Calculated properties

Compound  Case  Theory  Remark  Result
thermal ALD of ZrSi2 on Si-terminated ZrSi2(021) (axes c < a < b) from ZrCpCl3, then SiH2Cl2  doses: 10 Pa for 2 s then 100 Pa for 10 s, with 5 s purges  a mean-field microkinetic model on rev-vdW-DF2 (worse than guessing on published processes)  this model missed its lab check; the model has no sink for the precursor's carbon, so any that stays limits growth; some by-products' volatility is assumed; saturation is unsure, as dense layers rebuild the surface; no growth of ZrSi2; that may be false, as this functional puts deposition too far uphill  net Si growth per cycle at 300 °C 0.00 atoms/nm²; net Zr growth per cycle at 300 °C 0.00 atoms/nm²
thermal Ti(C6H6)2–SiHCl3–H2 ABC ALD cycle for TiSi2 on the Si/Ti-terminated (131) face of C54-TiSi2 (a < b < c)  doses: 10 Pa for 2 s then 100 Pa for 10 s then 100 Pa for 10 s, with 5 s purges  a mean-field microkinetic model on RPBE//rev-vdW-DF2 (worse than guessing on published processes)  this model missed its lab check; the model has no sink for the precursor's carbon, so any that stays limits growth; some by-products' volatility is assumed; no growth of TiSi2; that may be false, as this functional puts deposition too far uphill  net Si growth per cycle at 100 °C 0.010 atoms/nm²; net Ti growth per cycle at 100 °C 0.00 atoms/nm²; net Si growth per cycle at 200 °C 0.00 atoms/nm²; net Ti growth per cycle at 200 °C 0.00 atoms/nm²; net Si growth per cycle at 300 °C 0.00 atoms/nm²; net Ti growth per cycle at 300 °C 0.00 atoms/nm²
thermal ALD of Ti5Si3 on Si/Ti-terminated Ti5Si3(0001) from Ti(C6H6)2, then SiCl4, then H2  doses: 10 Pa for 2 s then 100 Pa for 10 s then 100 Pa for 10 s, with 5 s purges  a mean-field microkinetic model on rev-vdW-DF2 (worse than guessing on published processes)  this model missed its lab check; growth from the precursor alone may be false; the model has no sink for the precursor's carbon, so any that stays limits growth; some by-products' volatility is assumed; no growth of Ti5Si3; that may be false, as this functional puts deposition too far uphill  net Si growth per cycle at 200 °C -0.064 atoms/nm²; net Ti growth per cycle at 200 °C -0.11 atoms/nm²
thermal atomic layer deposition of NiSi on the Ni/Si-terminated NiSi(111) surface with sequential pulses of allyl(cyclopentadienyl)nickel and SiH2I2  doses: 10 Pa for 2 s then 100 Pa for 10 s, with 5 s purges  a mean-field microkinetic model on r2SCAN+rVV10//rev-vdW-DF2 (worse than guessing on published processes)  this model missed its lab check; the model has no sink for the precursor's carbon, so any that stays limits growth; some by-products' volatility is assumed; no growth of NiSi, with solid SiC favoured; that may be false, as this functional puts deposition too far uphill  net Si growth per cycle at 100 °C 0.00 atoms/nm²
WSi2 film grown by thermal ALD from successive WOCl4, SiHCl3 and H2 exposures, in that order, on Si-terminated tetragonal-phase WSi2(112)  doses: 10 Pa for 2 s then 100 Pa for 10 s then 100 Pa for 10 s, with 5 s purges  a mean-field microkinetic model on r2SCAN+rVV10//rev-vdW-DF2 (worse than guessing on published processes)  this model missed its lab check; some by-products' volatility is assumed; saturation is unsure, as dense layers rebuild the surface; no growth of WSi2, with solid SiO2 favoured; that may be false, as this functional puts deposition too far uphill  net Si growth per cycle at 200 °C -0.0052 atoms/nm²; net W growth per cycle at 200 °C 0.00 atoms/nm²
thermal ALD of TiSi on TiSi(210) with Si termination (lattice axes b < c < a), Ti(N(CH3)2)4 then Si3H8  doses: 10 Pa for 2 s then 100 Pa for 10 s, with 5 s purges  a mean-field microkinetic model on r2SCAN+rVV10//rev-vdW-DF2 (worse than guessing on published processes)  this model missed its lab check; growth from the precursor alone may be false; the model has no sink for the precursor's carbon, so any that stays limits growth; saturation is unsure, as dense layers rebuild the surface; no growth of TiSi, with solid C favoured; that may be false, as this functional puts deposition too far uphill; the precursor alone deposits more if its residues can form a compound; not yet steady  net Si growth per cycle at 300 °C 0.077 atoms/nm²; net Ti growth per cycle at 300 °C 0.038 atoms/nm²; net Si growth per cycle at 400 °C 0.042 atoms/nm²; net Ti growth per cycle at 400 °C 0.021 atoms/nm²